Simulation summary

formula & space group & case & theory & remark & result \\
\hline
LaEr$_3$S$_6$ & P2$_1$/m & (001) slab, top layer S, then ErS & r2SCAN & 4f levels left out & calculated surface band gap 1.36 eV \\
α-quartz GeO$_2$ & P3$_1$21 & interstitial Mg diffusion, 2+ charge state & r2SCAN & - & E$_{mig}$ along [0 0 1] 0.14 eV; three-dimensional diffusion barrier (upper limit) 1.58 eV \\
Fe$_3$SnGe & R$\bar{3}$m & (01$\bar{1}$2) slab, top layer FeGe, then 2 Fe & r2SCAN & - & azimuthally averaged tensile surface stress 0.9 N/m \\
zinc-blende GaAs & F-43m & Ga on As's site next to O on As's site & HSE06 & - & E$_{bind}$ (positive if bound) for E$_F$ at the VBM 0.28 eV; E$_{bind}$ (positive if bound) for E$_F$ at midgap 0.81 eV; E$_{bind}$ (positive if bound) for neutral pair from neutral constituents 1.23 eV \\
Li3Al2 & R-3m & (01-12) surface, ending in half a plane of Li over Li and Al & r2SCAN & - & surface formation energy 0.87 J/m^2 \\
TaON & C2/m & Ta vacancy ($\mathrm{V_{Ta}}$), site 4i at 0.19 0 0.8 & r2SCAN with HSE06 band edges & - & zero-phonon transition energy for hole capture by the q = 0 defect 2.54 eV; structural relaxation energy after a defect of charge 0 captures a hole 0.73 eV; mean energy of the phonons coupled to hole capture by a centre of charge 0 126 meV; crossing-point barrier for nonradiative multiphonon hole capture by the center in charge state 0 1.12 eV; E$_{em}$ (radiative h⁺ capture, initial charge 0) 1.81 eV; emission FWHM at room temperature for hole capture in charge state 0 0.72 eV \\
Ba$_4$Mg(CN$_2$)$_4$F$_2$ & P2$_1$/c & (001) slab, top layer N (out of BaN$_2$), then C, BaN and MgF$_2$, from the bulk band edges & r2SCAN & - & ionization energy 5.02 eV \\
SrMgCoF$_6$ & P$\bar{3}$1c & (10$\bar{1}$0) slab, top layer Co (out of MgCo), then half a plane of F, half a plane of F, Mg (out of MgCo) and Sr$_2$F$_4$ & r2SCAN+U & - & surface formation energy 0.81 J/m^2 \\
Cu5V2O10 & P21/c & (10-2) surface, ending in 0.5 O (out of 2 O) over Cu (out of Cu2O), half a plane of O, Cu, O, half a plane of O, CuO (out of Cu2O), 1.5 O (out of 2 O) and VO & r2SCAN & - & shift of the outer O atoms toward the vacuum, relative to the slab midplane -0.23 Å \\
BaAs$_2$ & Pc & O incorporated on the As sublattice ($\mathrm{O_{As}}$), site 2a at 0.9 0.35 0.71, in the growth that favours it most & r2SCAN+rVV10 with HSE06 band edges & - & midgap formation energy 1.36 eV \\
Ge$_5$F$_{12}$ & P2$_1$/c & - & r2SCAN+rVV10 & - & enthalpy of formation -2.35 eV/atom \\
YPt$_5$Al$_2$ & I4/mmm & neutral Pt vacancy ($\mathrm{V_{Pt}}$), site 2b at 0 0 0.5, Pt-rich & r2SCAN & - & E$_{form}$ 1.16 eV \\
SrAl$_4$O$_7$ & C2/c & Li incorporated on the Sr sublattice ($\mathrm{Li_{Sr}}$) & r2SCAN with HSE06 band edges & further charges may be stable & PL band width W(300 K) for electron capture by the 0 state 0.81 eV \\
SrCa2Te3 & Immm & interstitial Te & r2SCAN+rVV10 with HSE06 band edges & - & number of unpaired electrons in the +1 charge state 1; number of unpaired electrons in the 0 charge state 0.00 \\
Sc$_5$AsS$_4$ & Immm & (001) slab, top layer half a plane of ScAs, then ScS & r2SCAN & - & work function 3.71 eV \\
Cu2Hg0.5Mn0.5SiS4 & Pmn21 & random alloy & r2SCAN & - & site-averaged size of the atomic-sphere spin moment on manganese 4.19 Bohr magnetons \\
NiPd2Te6 & P-31m & - & r2SCAN+rVV10 & - & E$_{vac}$ − E$_{CBM}$ (monolayer) 4.53 eV; monolayer thickness between outermost atomic centers 2.75 Å; relaxation strain of the exfoliated layer -2.3 %; interlayer d-spacing of the bulk 5.19 Å; closest atomic contact between neighboring layers 3.35 Å \\
ordered Sn$_{0.5}$Ge$_{0.5}$O$_2$ & I4$_1$md & - & r2SCAN & - & enthalpy of formation -1.79 eV/atom \\
Rb$_2$S$_2$ & P$\bar{6}$2m & N incorporated on the S sublattice ($\mathrm{N_{S}}$), site 2e at 0 0 0.32, in the growth that favours it most & r2SCAN+rVV10 with HSE06 band edges & - & ΔE$_f$(q = +1) with the Fermi energy at the VBM 2.18 eV; ΔE$_f$(q = 0) with the Fermi energy at the VBM 3.34 eV; ΔE$_f$(q = -1) with the Fermi energy at the VBM 6.03 eV \\
C54 TiSi$_2$ & Fddd & interstitial O diffusion & r2SCAN & - & E$_{mig}$ along [1 0 0] 0.48 eV; three-dimensional diffusion barrier (upper limit) 0.52 eV \\
ScInTe$_3$ & Cmc2$_1$ & Te vacancy ($\mathrm{V_{Te}}$), site 4a at 0 0.06 0.75 & r2SCAN+rVV10 with HSE06 band edges & further charges may be stable & ε(+2/0) − E$_v$ 0.04 eV; E$_c$ − ε(+2/0) 1.12 eV \\
rhombohedral Bi$_2$Se$_3$ & R$\bar{3}$m & (0001) slab, top layer Se, then Bi, from the bulk band edges & r2SCAN+rVV10 & - & ionization energy 5.73 eV \\
TmMoO$_4$F & C2/m & O vacancy ($\mathrm{V_{O}}$), site 8j at 0.21 0.31 0.16, in the growth that favours it most & r2SCAN with HSE06 band edges & further charges may be stable & midgap formation energy 0.12 eV \\
Al₄Fe₈U & #139 & (110)-oriented surface, a half-occupied layer of Fe termination above 2 Al & r2SCAN & - & shift of the outer Fe atoms toward the vacuum, relative to the slab midplane -1.16 Å \\
MgNiCo5O12 & P1 & - & r2SCAN+U+rVV10 & - & relaxation strain of the exfoliated layer 0.0 %; interlayer d-spacing of the bulk 9.20 Å; closest atomic contact between neighboring layers 2.93 Å \\
SrZnSi & P6$_3$/mmc & (10$\bar{1}$2) slab, top layer ZnSi, then 2 Sr & r2SCAN & - & azimuthally averaged tensile surface stress 0.2 N/m \\
rock salt BaS & - & O incorporated on the S sublattice ($\mathrm{O_{S}}$) & HSE06 & - & ε(+2/0) − E$_v$ 0.59 eV; E$_c$ − ε(+2/0) 2.53 eV \\
AlSiP$_3$ & Pnma & N incorporated on the P sublattice ($\mathrm{N_{P}}$), site 4c at 0.11 0.25 0.09, in the growth that favours it most & r2SCAN with HSE06 band edges & - & ΔE$_f$(q = 0) with the Fermi energy at the VBM 1.86 eV \\
Ca$_{0.745}$Pb$_{0.255}$S & Fm$\bar{3}$m & statistically disordered mixed crystal & r2SCAN+rVV10 & - & mixing enthalpy ΔH$_{mix}$ 16.0 meV atom⁻¹; regular-solution interaction parameter 0.169 eV per shared site; theoretical density 4.00 g/cm^3; volume in excess of the Vegard's law prediction 0.6 % \\
ordered ZnTe$_{0.25}$Se$_{0.75}$ & R3m & (11$\bar{2}$0) slab, top layer Zn$_4$TeSe$_3$, then Zn$_4$TeSe$_3$ & r2SCAN+rVV10 & - & surface formation energy 0.46 J/m^2 \\
BaOs2P2 & I4/mmm & (101) surface, ending in P over Os & r2SCAN & - & azimuthally averaged tensile surface stress 1.0 N/m \\
cubic In$_2$O$_3$ & - & Na incorporated on the In sublattice ($\mathrm{Na_{In}}$), site 24d at 0.28 0 0.25, in the growth that favours it most & r2SCAN with HSE06 band edges & further charges may be stable & midgap formation energy 3.53 eV \\